Computed values

Calculations on Ga4N3P in Pm with r2SCAN yield a formation energy from the elements of -0.4 eV per atom.
Calculations on In7PAs6 in R3m with r2SCAN+D3(BJ)-ATM (remark: doubtful: it includes the strain energy of another functional's geometry) yield a formation energy from the elements of -0.4 eV per atom.
Calculations on Pt3In in P63/mmc with HSE06 (remark: doubtful: it includes the strain energy of another functional's geometry) yield a formation energy from the elements of -0.5 eV per atom.
With SG4, we obtain for Zr3As4 in I-43d a formation energy from the elements of -1.0 eV per atom.
Calculations on AlIn3Se4 in Pm-3m with MACE-MPA-0 (machine-learned potential) yield a formation energy from the elements of -0.4 eV per atom.
With optPBE-vdW, we obtain for CaNi3B in P4mm a formation energy from the elements of -0.3 eV per atom.
With PBEsol, we obtain for AlYLu2O6 in R-3 a formation energy from the elements of -3.4 eV per atom.
Calculations on RhCuAl2 in P63mc with MACE-MPA-0 (machine-learned potential) yield a formation energy from the elements of -0.6 eV per atom.
Calculations on GaTlAg2SSe3 in P1 with HSE06 yield a formation energy from the elements of -0.4 eV per atom.
With SevenNet-l3i5 (machine-learned potential), we obtain for SnPdLu in P-62m a formation energy from the elements of -0.9 eV per atom.
With PET-MAD-S 1.6 (machine-learned potential), we obtain for Sr3AsIBr2 in P4/mmm a formation energy from the elements of -2.1 eV per atom.
Calculations on PdAu5 in R32 with r2SCAN yield a formation energy from the elements of -0.1 eV per atom.
Calculations on Fr6Te2SeS in P3 with LDA+SOC (remark: doubtful: it includes the strain energy of another functional's geometry) yield a formation energy from the elements of -0.9 eV per atom.
With MACE-MPA-0 (machine-learned potential), we obtain for Ni2AuAg in Fm-3m a formation energy from the elements of 0.2 eV per atom.
With optB88-vdW, we obtain for MgNb2O5 in Cmcm (remark: doubtful: it includes the strain energy of another functional's geometry) a formation energy from the elements of -2.7 eV per atom.
Calculations on AlZn2LiS4 in I-42m with r2SCAN yield a formation energy from the elements of -1.2 eV per atom.
With PET-MAD-S 1.6 (machine-learned potential), we obtain for AlPdCaGe in R3m a formation energy from the elements of -0.7 eV per atom.
With PET-MAD-S 1.6 (machine-learned potential), we obtain for Al3AuAg2Zr3 in P-62m a formation energy from the elements of -0.4 eV per atom.
With r2SCAN, we obtain for AlCdCuSe3 in Cm a formation energy from the elements of -0.7 eV per atom.
Calculations on CuSr2O2Cl in R-3m with r2SCAN yield a formation energy from the elements of -2.4 eV per atom.
Calculations on Si4CGe3 in P-4m2 with AM05 yield a formation energy from the elements of 0.3 eV per atom.
With LDA, we obtain for InZnTiHf in P4mm a formation energy from the elements of -0.2 eV per atom.
Calculations on Ti3TaN in Pm-3m with HSE06 yield a formation energy from the elements of -0.8 eV per atom.
With SG4, we obtain for Sc3GeS2 in P-3m1 a formation energy from the elements of -1.6 eV per atom.